Calculated properties

Task: estimate the r²SCAN+rVV10 result for BaAu2Te2 in I41/amd.
Answer: shortest Au–Te distance 2.59 Å and shortest Ba–Te distance 3.47 Å

Task: estimate the r²SCAN result for tetragonal InZnCoLa2 in P4/mmm, No. 123.
Answer: unscreened plasma frequency 3.89 eV, vF,rms 4.90 ×10⁵ m/s, ρλ 17.5 ×10⁻¹⁶ Ω m², lowest free-carrier plasma energy 3.68 eV, largest principal value of ωp 3.99 eV and ρλ product along the best axis 16.8 ×10⁻¹⁶ Ω m²

Task: estimate the r²SCAN+U result for trigonal NiTlKF6 in P-31c, No. 163.
Answer: site-resolved magnetic moment (Ni) 1.75 μ_B and site-resolved magnetic moment (F) 0.03 μ_B

Q: What does r²SCAN+rVV10 give for monoclinic C6H16Ag2Cl4N2 in P21/c, No. 14?
A: The effective electron mass in the c direction is 0.74 m_0, the b-axis electron effective mass is 0.87 m_0 and the electron effective mass perpendicular to the bc plane is 1.2 m_0.

Task: estimate the r²SCAN+rVV10 result for monoclinic C12H10MnN4O10 in C2/c, No. 15.
Answer: principal EFG component Vzz at the Mn site 1.65 ×10²¹ V/m², (Vxx − Vyy)/Vzz at the Mn site 0.54, Mn quadrupolar coupling constant CQ (absolute value) 13.2 MHz and max. NQR freq. (Mn) 3.76 MHz

Q: What does r²SCAN+rVV10 shifted to the HSE06 gap give for monoclinic CeSr2LiSe4 in P2/m, No. 10?
A: The calculated optical absorption onset relative to Eg is 1.74 eV, the photon energy at which the direct absorption coefficient reaches 10 μm⁻¹ is 4.37 eV, the 589 nm absorption coefficient due to k-conserving transitions is 0.00 per μm and the ideal PCE at 0.5 μm absorber thickness (direct transitions only) is 4.2 %.

Task: estimate the r²SCAN result for Ca3Pd7Ga2 in R-3m.
Answer: imaginary part of the interband dielectric function at 0.5 eV 75, imaginary part of the interband dielectric function at 0.75 eV 66, imaginary part of the interband dielectric function at 1 eV 42, imaginary part of the interband dielectric function at 1.25 eV 29, imaginary part of the interband dielectric function at 1.5 eV 21 and imaginary part of the interband dielectric function at 2 eV 16

Task: estimate the r²SCAN result for tetragonal TaTiC2 in P4/mmm, No. 123.
Answer: unscreened plasma frequency 6.33 eV, vF,rms 7.57 ×10⁵ m/s, ρλ 9.57 ×10⁻¹⁶ Ω m², lowest free-carrier plasma energy 6.30 eV, largest principal value of ωp 6.39 eV and ρλ product along the best axis 9.44 ×10⁻¹⁶ Ω m²

Task: estimate the r²SCAN result for ZnGaAl2 in P4/mmm.
Answer: spectral width of the hyperbolic regime 0.00 eV and mean imaginary dielectric constant ε₂ due to interband transitions at wavelengths of 800 to 2500 nm 41

Q: What does r²SCAN+rVV10 give for monoclinic UTlCl6 in C2/m, No. 12?
A: The maximum sphere-projected spin moment is 1.09 μ_B.

Q: What does r²SCAN+rVV10 shifted to the HSE06 gap give for tetragonal CuK5PoO2 in P4/mmm, No. 123?
A: The long-wavelength refractive index is 1.84, the high-frequency relative permittivity is 3.38, the n(589 nm) is 1.93, the long-wavelength Δn is 0.051, the optical anisotropy Δn (589 nm) is 0.070 and the photon energy at which the direct absorption coefficient reaches 1 μm⁻¹ is 2.86 eV.

Q: What does r²SCAN+rVV10 give for tetragonal AuRbBr2Cl in I4/mmm, No. 139?
A: The number of electrons in occupied 4p states per Rb atom is 6.0, the barycentre of the filled part of the Rb 4p band referenced to the valence band edge Ev is -10.46 eV, the number of electrons in occupied 5d states per Au atom is 9.4, the barycentre of the filled part of the Au 5d band referenced to the valence band edge Ev is -3.65 eV, the number of electrons in occupied 4p states per Br atom is 5.4 and the barycentre of the filled part of the Br 4p band referenced to the valence band edge Ev is -2.64 eV.